First-principles data

Compound & Space group & Case & Theory & Remark & Result \\
\hline
AgBC4N4 & P-43m & Au substituting for Ag, 1 in 4 & optB88-vdW & - & computed largest energy gap near the Fermi level 3.606 eV; computed HOMO-LUMO gap 3.606 eV \\
CaNiO$_3$(100) surface & I4/mcm & 10.1 Å film & CHGNet 0.3.0 (machine-learned potential) & - & surface energy σ 0.71 J m⁻² \\
Cu$_4$Ge$_2$S$_2$TeSe$_3$ & P1 & - & PET-OMat-S (machine-learned potential) & - & VRH shear modulus G 23.72 GPa; Young's modulus E in the Hill approximation 62.96 GPa; highest zone-center phonon frequency of the computed cell 275.2 cm⁻¹; ΔH$_{mix}$ relative to Cu$_2$GeSSe$_2$ (Imm2) and Cu$_2$GeSTe$_2$ (Imm2) 6.905 meV per atom; VRH Poisson's ratio 0.327; longitudinal wave speed c$_L$ in a polycrystal 4.202 km s⁻¹ \\
TaCo(10-10) surface & P6$_3$/mmc & 8.6 Å film & HSE06 & - & electronic DOS in a window of about ±0.2 eV centered on the Fermi energy 0.700 states/eV per atom \\
La$_3$Pd$_2$Si$_2$N$_3$ & I4/mmm & Al$_{\mathrm{Si}}$, 1 in 10 & r2SCAN & - & unit-cell parameter a 3.905 Å; c lattice constant 22.57 Å; mean separation between the doped site and its nearest neighbour (NN) 1.837 Å; relative change in mean atomic volume 0.286 % \\
RuIr & I41/amd & (110) surface, 5.4 Å film & MS-PBEl & - & E$_{vac}$ − E$_F$ 4.74 eV \\
V$_3$Mo(100) surface & Immm & 9.0 Å film & HSE06 & - & E$_{vac}$ − E$_F$ 3.74 eV \\
Hf3Sn2S2Se8 & P-3m1 & Pb substituting for Sn, 1 in 6 & rVV10 & - & substitutional energy 1.05 eV \\
PtTeCl$_2$ & P-1 & - & r²SCAN+rVV10 & - & ΔE$_f$ -0.64 eV atom⁻¹ \\
Ti4O5 & I4/m & Sn substituting for Ti, 1 in 16 & r2SCAN & - & substitutional energy 6.18 eV \\
TaFeSi & Pnma & Ti substituting for Ta, 1 in 8 & PBEsol & - & substitutional energy -0.31 eV \\
AgCo$_4$MnTe$_2$Se$_6$ & R3m & - & HSE06 & - & magnetization M 0.29 Bohr magnetons per atom \\
Mg$_2$AgInS$_4$ & Cm & - & PBEsol & doubtful & hole effective mass (harmonic mean over directions) 0.815 m0 \\
CaYNi2As2 & P-3m1 & La substituting for Ca, 1 in 4 & EV93 & - & electronic DOS in a window of about ±0.4 eV centered on the Fermi energy 0.515 states/eV per atom \\
CsVSe$_2$(001) surface & C2/c & 8.0 Å film & r2SCAN & - & electron affinity χ 3.78 eV \\
Ga$_2$Al$_2$NP$_3$ & R3m & neutral V$_{\mathrm{P}}$ (next to 1 Al and 3 Ga), 32-atom cell & HSE06 & doubtful & net μ$_{spin}$ per cell 0.500 μ_B; largest local magnetic moment (spin contribution) 0.067 μ_B \\